DFT results

* perovskite SrTiO3 with 1 Y for Sr and 1 Al for Ti in 8 formula units, one quasi-random cell, stress-free, space group P1, pseudocubic axes a ≤ b ≤ c, single domain at 0 K and fixed strain: DFT (PBEsol) (remark: the same calculation in r2SCAN+rVV10 missed its lab check; the cell is polar, so this may be a frozen ferroelectric's response; omits the quantum motion that keeps real SrTiO3 non-polar) secant permittivity along a between ±1 MV/cm 142, change in a-axis polarization from 0 to 1 MV/cm for the field polarity with the smaller response 9.36 μC/cm2, energy storage density at 1 MV/cm along the a axis, in the stiffer sense 4.02 J/cm³, ΔPa at E = 1 MV/cm (softer polarity) 15.56 μC/cm2, volumetric energy density on charging to 1 MV cm⁻¹ in the dielectrically softer sense along a 5.84 J/cm³
* anatase cell of 8 TiO₂ units with 1 Sc and 1 Sb occupying Ti positions, most stable configuration found, fully relaxed cell, monoclinic Cm, parent anatase axes with a ≤ b, monodomain, constant strain, T = 0 K: r²SCAN+rVV10 with PBEsol's Born charges and ε∞ (remark: this method missed its lab check; the cell is polar, so this may be a frozen ferroelectric's response) secant permittivity along a between ±1 MV/cm 72.7, induced polarization along the a axis at E = 1 MV/cm 6.35 μC/cm2, Wst (1 MV/cm, E ∥ a) 2.49 J/cm³
* TiO₂:Y,Cl (rutile, 1 Y_Ti + 1 Cl_O in 8 f.u.), single-domain Cm phase, lowest-energy configuration sampled, clamped at its stress-free lattice, 0 K, parent rutile axes ordered a ≤ b: r²SCAN+rVV10 with PBEsol's Born charges and ε∞ (remark: this method missed its lab check; the cell is polar, so this may be a frozen ferroelectric's response; its symmetry isn't settled; undoped rutile TiO2 comes out much too soft) large-signal permittivity along b over ±1 MV/cm 80.5, field-induced polarization at 1 MV/cm along the b axis, for the stiffer field polarity 6.96 μC/cm2, energy storage density at 1 MV/cm along b, in the stiffer direction 3.17 J/cm³, induced polarization ΔP at E = 1 MV/cm in the more polarizable sense of b 7.12 μC/cm2, stored energy density ∫E dP from 0 to 1 MV/cm along b, on the softer side of the P–E curve 3.31 J/cm³
* rutile-type TiO₂ with 1 Al and 1 V substituted on the Ti sublattice per 8-formula-unit cell, stress-free P1 phase, most stable arrangement tested, ideal rutile frame with a ≤ b, single-domain state at fixed strain and 0 K: DFT (PBEsol) (remark: the same calculation in r2SCAN+rVV10 missed its lab check; the cell is polar, so this may be a frozen ferroelectric's response; undoped rutile TiO2 comes out much too soft) effective dielectric constant along the c axis over a ±1 MV/cm field range 69.7, ΔPc at 1 MV/cm (E ∥ c, stiffer sense) 6.00 μC/cm2, energy storage density at 1 MV/cm in the stiffer direction along the c axis 2.96 J/cm³, change in c-axis polarization on applying 1 MV/cm along c with the softer polarity 6.16 μC/cm2, energy storage density at 1 MV/cm in the softer direction along the c axis 3.08 J/cm³
* perovskite (SrHfO₃)_8 cell with Sc occupying 1 and Ta occupying 1 of the Hf positions, lowest arrangement found, stress-free, space group P-1, pseudocubic axes a ≤ b ≤ c, single domain at 0 K and fixed strain: DFT (PBEsol) (remark: not checked against measurements) large-signal permittivity along b over ±1 MV/cm 33.3, P_ind along b at 1 MV/cm 2.86 μC/cm2, energy stored per unit volume in a 1 MV/cm field parallel to b 1.43 J/cm³
* perovskite-phase SrTiO₃ with Hf occupying 7 of the Ti sites in 8 formula units, single SQS cell clamped at its stress-free shape and volume, P-1 space group, pseudocubic setting with a ≤ b ≤ c, one domain, T = 0 K: r²SCAN+rVV10 with PBEsol's Born charges and ε∞ (remark: not checked against measurements; omits the quantum motion that keeps real SrTiO3 non-polar) large-signal permittivity along b over ±1 MV/cm 42.8, P_ind along b at 1 MV/cm 3.70 μC/cm2, energy stored per unit volume in a 1 MV/cm field parallel to b 1.83 J/cm³
* rutile cell of 16 TiO₂ formula units with 1 Ti replaced with Y and 1 H inserted interstitially, stress-free P1 phase, most stable arrangement tested, ideal rutile frame with a ≤ b, single-domain state at fixed strain and 0 K: r²SCAN+rVV10 with PBEsol's Born charges and ε∞ (remark: this method missed its lab check; the rutile cell can't hold a distortion that may lower it; seems to include a switch that may be irreversible; the cell is polar, so this may be a frozen ferroelectric's response; undoped rutile TiO2 comes out much too soft) effective dielectric constant along the c axis over a ±1 MV/cm field range 271, ΔPc at 1 MV/cm (E ∥ c, stiffer sense) 17.13 μC/cm2, energy storage density at 1 MV/cm in the stiffer direction along the c axis 7.63 J/cm³, change in c-axis polarization on applying 1 MV/cm along c with the softer polarity 30.62 μC/cm2, energy storage density at 1 MV/cm in the softer direction along the c axis 11.80 J/cm³
* anatase-type TiO₂ containing 1 oxygen vacancy and 2 Ti-site Gd for every 16 formula units, lowest-energy arrangement identified, zero stress, space group P1, ideal anatase setting with a ≤ b, monodomain, clamped (constant-strain) response at 0 K: DFT-LDA (remark: the same calculation in r2SCAN+rVV10 missed its lab check; the anatase cell is probably only metastable; seems to include a switch that may be irreversible; the cell is polar, so this may be a frozen ferroelectric's response) large-signal permittivity along b over ±1 MV/cm 65.5, field-induced polarization at 1 MV/cm along the b axis, for the stiffer field polarity 4.12 μC/cm2, energy storage density at 1 MV/cm along b, in the stiffer direction 1.93 J/cm³, induced polarization ΔP at E = 1 MV/cm in the more polarizable sense of b 7.30 μC/cm2, stored energy density ∫E dP from 0 to 1 MV/cm along b, on the softer side of the P–E curve 2.07 J/cm³